Calculated properties

Crystal, Symmetry, Case, Functional, Result
AsIn3P2, #139, "(100) surface plane, 5.9-Å-thick slab", r2SCAN, work function 4.75 eV
gold diantimonide, #205, -, r2SCAN, density of states within about 0.4 eV of the Fermi level 0.394 states/eV per atom